Computed values

Compound	Case	Method	Remark	Result
bare (0001) face of ruthenium	reaction [C6H6N]* + Si(OH)(OtBu)3 → OH* + [C6H6N]Si(OtBu)3* (Si(OH)(OtBu)3 = tris(tert-butoxy)(hydroxy)silane) at a full inhibitor layer of aniline (bound by aniline → C6H6N* + ½ H2; 1.9 per nm²), 1.57 nm² surface unit cell, gas-phase pressure of 10 Pa	transition-state theory on r2SCAN+rVV10	not checked against measurements; an unconfirmed saddle; with estimated vibrations	log10 of the prefactor of the reaction from the adsorbed state in s⁻¹ (250 °C) 13.5; log10 of the rate constant of the reaction from the adsorbed state in s⁻¹ (250 °C) 2.0
clean TiN (100) facet	reaction [C4H9S]* + Y(MeCp)3 → MeCp* + [C4H9S]Y(MeCp)2 (Y(MeCp)3 = tris(methylcyclopentadienyl)yttrium) at a full inhibitor layer of butanethiol (bound by BuSH → C4H9S* + ½ H2; 5.6 per nm²), 1.78 nm² of surface per supercell	optB88-vdW//r2SCAN+rVV10	not checked against measurements; an inhibitor lifts off the surface, over an unknown barrier; from a constrained structure, not a true saddle; its electronic state is in doubt; the reference layer relaxed to a lower form	activation barrier (from the adsorbed state) 5.13 eV
bare (111) face of copper	reaction Ru(C6H6)(chd) → C12H13Ru* + H* (by C-H scission; Ru(C6H6)(chd) = (benzene)(1,3-cyclohexadiene)ruthenium), 0.88 nm² of surface per supercell	RPBE//r2SCAN+rVV10	not checked against measurements	reaction energy (from the separated reactants to the adsorbed products, with the surface annealed) 1.37 eV
amorphous WO3 with 4.1 OH per nm² (a model of tungsten's native oxide)	MoO2Cl2 adsorbed on a full inhibitor layer of butylphosphonic acid (bound by BuPO3H2 + OH* → PC4H10O3* + H2O; 1.4 per nm²), 1.46 nm² cell, gas at 10 Pa	transition-state theory on ωB97M-V//r2SCAN+rVV10	not checked against measurements; one patch of a glass that a learned potential made; with estimated vibrations	log10 of the equilibrium fractional coverage by the intact molecule, ignoring reactions (400 °C) -9.5